DFT results

compound & space group & case & theory & remark & result \\
\hline
Fe$_{3}$Ir$_{5}$ & Cmmm & (221) facet & the study of a molecule's splitting in DFT (r2SCAN, on a path from the gas that only a learned potential relaxed) & on (221) & r²SCAN barrier height E$_{b}$ for dissociative chemisorption of gaseous H$_{2}$ 0 eV \\
Ruddlesden-Popper Sr$_{2}$TiO$_{4}$ & - & (001) facet & r2SCAN meta-GGA & on (001), next to O and Sr & r²SCAN barrier height E$_{b}$ for dissociative chemisorption of gaseous H$_{2}$ 0.181 eV; dissociation barrier of adsorbed H$_{2}$ (r2SCAN) 0.27 eV; r2SCAN transition-state energy for H$_{2}$ dissociation 0.18 eV; r2SCAN energy of H$_{2}$ fragments coadsorbed on neighboring sites 0.13 eV \\
ordered Mg$_{0.2}$Zn$_{0.8}$Se & I$\bar{4}$ & (210) facet & r2SCAN meta-GGA & on (210), next to Se and Zn & r²SCAN barrier height E$_{b}$ for dissociative chemisorption of gaseous H$_{2}$ 1.245 eV; dissociation barrier of adsorbed H$_{2}$ (r2SCAN) 1.37 eV; r2SCAN transition-state energy for H$_{2}$ dissociation 1.25 eV; r2SCAN energy of H$_{2}$ fragments coadsorbed on neighboring sites 1.19 eV \\
Au2ZnGa2 & P-3m1 & (0001) surface & r2SCAN meta-GGA & on (0001), next to Au and Ga & r²SCAN barrier height E$_{b}$ for dissociative chemisorption of gaseous H$_{2}$ 0.945 eV; r2SCAN transition-state energy for H$_{2}$ dissociation 0.94 eV; r2SCAN energy of H$_{2}$ fragments coadsorbed on neighboring sites 0.58 eV \\
ordered Ga$_{0.75}$Al$_{0.25}$P & P$\bar{4}$3m & (100) facet & r2SCAN meta-GGA & on (100), next to Ga and P & r²SCAN barrier height E$_{b}$ for dissociative chemisorption of gaseous H$_{2}$ 0.572 eV; r2SCAN energy of H$_{2}$ fragments coadsorbed on neighboring sites -0.56 eV; r2SCAN transition-state energy for H$_{2}$ dissociation 0.57 eV \\
TaGeAs & P4/nmm & (001) surface & r2SCAN meta-GGA & on (001), next to As and Ta & r²SCAN barrier height E$_{b}$ for dissociative chemisorption of gaseous H$_{2}$ 0.84 eV; r2SCAN energy of H$_{2}$ fragments coadsorbed on neighboring sites 0.09 eV; r2SCAN transition-state energy for H$_{2}$ dissociation 0.84 eV \\
MnAl$_{6}$Si$_{2}$ & P$\bar{6}$2m & (10$\bar{1}$0) facet & r2SCAN meta-GGA & on (10−10), next to Al and Si & r²SCAN barrier height E$_{b}$ for dissociative chemisorption of gaseous H$_{2}$ 0.646 eV; r2SCAN energy of H$_{2}$ fragments coadsorbed on neighboring sites 0.19 eV; r2SCAN transition-state energy for H$_{2}$ dissociation 0.65 eV \\
Fe$_{4}$Ni & Fmmm & (001) facet & r2SCAN meta-GGA & on the Fe side of (001), with the saddle 0.33 eV below the gas & r²SCAN barrier height E$_{b}$ for dissociative chemisorption of gaseous H$_{2}$ 0 eV \\
Ga$_{2}$Ti$_{7}$O$_{6}$ & C2/m & (20$\bar{1}$) facet & r2SCAN meta-GGA & on the O side of (20−1), with the saddle 0.24 eV below the gas & r²SCAN barrier height E$_{b}$ for dissociative chemisorption of gaseous H$_{2}$ 0 eV \\
HfSiSe & P4/nmm & (001) facet & r2SCAN meta-GGA & on (001), next to Hf and Se & r²SCAN barrier height E$_{b}$ for dissociative chemisorption of gaseous H$_{2}$ 2.19 eV; r2SCAN energy of H$_{2}$ fragments coadsorbed on neighboring sites 1.93 eV; r2SCAN transition-state energy for H$_{2}$ dissociation 2.19 eV \\
Nb$_{3}$WMo & I4mm & (001) facet & the study of a molecule's splitting in DFT (r2SCAN, on a path from the gas that only a learned potential relaxed) & on the first side of (001) & r²SCAN barrier height E$_{b}$ for dissociative chemisorption of gaseous H$_{2}$ 0 eV \\
LaMg$_{6}$Ge$_{2}$ & P$\bar{3}$m1 & (01$\bar{1}$3) facet & r2SCAN meta-GGA & on (01−13), next to Ge and La & r²SCAN barrier height E$_{b}$ for dissociative chemisorption of gaseous H$_{2}$ 0.685 eV; dissociation barrier of adsorbed H$_{2}$ (r2SCAN) 0.79 eV; r2SCAN transition-state energy for H$_{2}$ dissociation 0.68 eV \\
Sc7Mg5 & Cm & (20-1) surface & r2SCAN meta-GGA & on the Mg side of (20−1), with the saddle 0.22 eV below the gas & r²SCAN barrier height E$_{b}$ for dissociative chemisorption of gaseous H$_{2}$ 0 eV \\
ordered Hg$_{0.5}$Zn$_{0.5}$O & C2/c & (101) facet & r2SCAN meta-GGA & on (101), nearest to O and Zn & r²SCAN barrier height E$_{b}$ for dissociative chemisorption of gaseous H$_{2}$ 0.237 eV; dissociation barrier of adsorbed H$_{2}$ (r2SCAN) 0.32 eV; r2SCAN transition-state energy for H$_{2}$ dissociation 0.24 eV; r2SCAN energy of H$_{2}$ fragments coadsorbed on neighboring sites -0.07 eV \\
Cs$_{3}$Au & C2/m & (001) facet & r2SCAN meta-GGA & on (001), next to Au and Cs & r²SCAN barrier height E$_{b}$ for dissociative chemisorption of gaseous H$_{2}$ 0.695 eV; r2SCAN energy of H$_{2}$ fragments coadsorbed on neighboring sites 0.17 eV; r2SCAN transition-state energy for H$_{2}$ dissociation 0.69 eV \\